rev-vdW-DF2 run on O2 adsorbed on Ni/Si-terminated NiSi(010) (axes b < a < c) (remark: some starts fell apart, so it may be short-lived) finished: shortest O–Si bond length between adsorbate and surface = 1.71 Å, oxygen–oxygen bond length in the adsorbate = 1.53 Å